When an O atom (bonded to 2 In and 2 Zn; 3.02 Å from the defect) at interstitial H (charge -1; as H on metal; nearest metals Zn at 1.7 Å, In at 1.9 Å, Zn at 2.2 Å, Zn at 3.3 Å and Zn at 3.3 Å) in In-Ga-Zn oxide (amorphous, 5:1:6 metal atomic ratio) is calculated with LAK on r²SCAN geometries (remark: such values missed their lab check; a learned potential made the glass; usually not the lowest form at this charge), the ¹⁷O quadrupole coupling constant (C_Q) is -1.56 MHz. When an O atom (bonded to 2 In and 1 Ga at 1.85 to 2.22 Å) in amorphous In-Ga mixed oxide with a molar In-to-Ga ratio of 1:1 (pristine structure from quench run 8) is calculated with r2SCAN meta-GGA (remark: such values missed their lab check; a learned potential made the glass), the ¹⁷O quadrupole coupling constant (C_Q) is 4.48 MHz and the electric field gradient asymmetry parameter is 0.82.